Calculated properties

At the r²SCAN level, LuBiAl2O6 (space group P4/mmm, #123) shows a formation energy per atom of -2.79 eV per atom. According to LDA, Nb2W2CN2 (space group C2, #5) (ordered C2 structure) (remark: doubtful: it includes the strain energy of another functional's geometry) has a formation energy per atom of -0.83 eV per atom. According to LDA, Ba2OsAs2 (space group I4/mmm) (remark: doubtful: it includes the strain energy of another functional's geometry) has a formation energy per atom of -0.27 eV per atom. At the GGA-PBEsol level, MgCd3S2TeSe (space group Pm, #6) shows a formation energy per atom of -0.68 eV per atom.